Calculated properties

Compound, Space group, Functional, Remark, Energy of mixing from Ba2ZrO4 and Ba2SnO4 in the I4/mmm structure [meV/atom]
Ba₄ZrSnO₈, Cmmm, PBEsol, doubtful: the cell and its end members may not have kept one structure, -8.682